DFT results

DFT (PBE) gives Br substituting for S (site 4 of 5) in a sheet of W2MoS5Se (1 in 15) a net spin moment of the cell of 1 μB and a largest spin moment on one atom of 0.363 μB.
vdW-DF-cx gives an arsenic atom occupying a sulfur lattice site (As(S)) in B1 MgS (12.5% As doping) (remark: doubtful) a net spin moment of the cell of 0.406 μB and a largest spin moment on one atom of 0.121 μB.
DFT (PBE) gives a neutral missing tin atom (v(Sn)) (site 1 of 2) in Sn3SiO8 [C2/m] (36-atom simulation cell) a net spin moment of the cell of 3.998 μB and a largest spin moment on one atom of 0.547 μB.
DFT-LDA gives N substituting for O (site 2 of 3) in GeSi3O8 [C2/m] (12.5% N) a net spin moment of the cell of 0.991 μB and a largest spin moment on one atom of 0.544 μB.
r2SCAN+D3(BJ)-ATM gives a neutral missing hafnium atom (v(Hf)) in polar orthorhombic HfO2 [Pca21] (24-atom simulation cell) a net spin moment of the cell of 4 μB and a largest spin moment on one atom of 0.860 μB.
PBE+D3 predicts that a neutral missing phosphorus atom (v(P)) (5-fold site) in silver phosphide (AgP2) [P21/c] (24-atom simulation cell) (remark: doubtful: the moment doesn't fit the electron count, so bands are partly filled on this k-mesh) has a net spin moment of the cell of 0.577 μB and a largest spin moment on one atom of 0.169 μB.
DFT (PBE) gives a manganese atom occupying an iron lattice site (Mn(Fe)) in FeTeSe [Pmn21] (25% Mn doping) a net spin moment of the cell of 1 μB and a largest spin moment on one atom of 1.422 μB.
r2SCAN+rVV10 gives a neutral missing yttrium atom (v(Y)) (site 2 of 2) in scandium yttrium nitride (Sc4Y3N7) [C2/m] (42-atom simulation cell) (remark: doubtful: the moment doesn't fit the electron count, so bands are partly filled on this k-mesh) a net spin moment of the cell of 1.556 μB and a largest spin moment on one atom of 0.214 μB.
DFT (PBE) gives a neutral missing germanium atom (v(Ge)) in GeSi3 [R3m] (biaxial ε∥ = +1.5% in (0001) ({111} in cubic indices), 28 atoms/cell) (remark: doubtful) a net spin moment of the cell of 0.222 μB and a largest spin moment on one atom of 0.057 μB.
DFT (PBE) predicts that a chlorine atom occupying an oxygen lattice site (Cl(O)) in monoclinic NaOH (sublattice concentration 1/8) (remark: doubtful) has a net spin moment of the cell of 0.122 μB and a largest spin moment on one atom of 0.010 μB.
revTPSS gives an antimony atom occupying a selenium lattice site (Sb(Se)) (site 1 of 2) in β-NaFeO2-type GaLiSe2 (sublattice concentration 1/16) a net spin moment of the cell of 1 μB and a largest spin moment on one atom of 0.308 μB.
DFT (r2SCAN) predicts that a tellurium atom occupying a bromine lattice site (Te(Br)) in LiH2OBr [Cmcm] (25% Te doping) (remark: doubtful) has a net spin moment of the cell of 1 μB and a largest spin moment on one atom of 0.450 μB.
DFT-LDA predicts that a lead atom occupying a gallium lattice site (Pb(Ga)) in indium gallium oxide (InGaO3) [R-3] (25% Pb doping) (remark: doubtful) has a net spin moment of the cell of 0.440 μB and a largest spin moment on one atom of 0.202 μB.
PBE+D3 gives a neutral magnesium antisite on the lanthanum site (Mg(La)) (10-fold site) in MgLa4OS6 [P63mc] (24-atom simulation cell) (remark: doubtful) a net spin moment of the cell of 0.000 μB and a largest spin moment on one atom of 0.000 μB.
DFT (PBE) gives a neutral missing scandium atom (v(Sc)) in scandium copper aluminum oxide (ScCu2AlO4) [P-3m1] (32-atom simulation cell) a net spin moment of the cell of 3 μB and a largest spin moment on one atom of 0.214 μB.
DFT (PBEsol) gives an arsenic atom occupying a selenium lattice site (As(Se)) (next to 3 Cd and 1 Mg) in magnesium cadmium zinc selenide (MgCd2ZnSe4) [R3m] (25% As doping) (remark: doubtful) a net spin moment of the cell of 0.184 μB and a largest spin moment on one atom of 0.074 μB.